According to PBEsol+DMFT, the (010) surface of ZrCoSi [Pnma] (5.7 Å film) has a highest long-lived on-site d-electron moment in the paramagnetic (PM) phase of 0.160 Bohr magnetons, a max. instantaneous d moment of 1.436 Bohr magnetons and a quasiparticle mass renormalisation of 1.190. At the HSE06 level, the (10-10) surface of Y2PdAs2 [P63mc] (7.4 Å film) shows a WF of 3.65 eV. According to MS-PBEl, the Ga_i⁰ defect in YGa5Al [#123] (calculated in a cell of 28 atoms) has an electronic density of states near the Fermi level (within about 0.4 eV) of 0.381 states/eV per atom. At the MS2 level, CaHf2Ir2 [#69] shows an electronic density of states near the Fermi level (within about 0.4 eV) of 0.592 states/eV per atom. According to HSE06, Au8Ag3In2 [#65] has an electronic density of states near the Fermi level (within about 0.4 eV) of 0.272 states/eV per atom. At the SevenNet-l3i5 (machine-learned potential) level, MgLaNO [#29] (remark: without LO-TO splitting) shows a highest optical phonon frequency at Γ of 577 cm^-1. At the PBEsol level, Ti12CuNi3 [#139] shows a bulk modulus B of 137 GPa. According to HSE12, a nanosheet of Sc2CF2 has an IP of 5.37 eV. According to r2SCAN, the V_Ta⁰ defect (next to 12 Pd) in Ta3Pd7Au2 [#139] (calculated in a cell of 24 atoms) has an electronic density of states near the Fermi level (within about 0.4 eV) of 0.515 states/eV per atom. At the BEEF-vdW level, a (110)-oriented surface of IrPdCuGa [#216] (d_slab = 10.6 Å) shows a calculated E_gap of 0.00 eV. At the r2SCAN level, Sr2Ga3 [#63] shows a formation energy per atom of -0.56 eV per atom. At the r2SCAN level, ScNi2Al2 [#129] shows an average volume per atom of 15.0 Å^3/atom.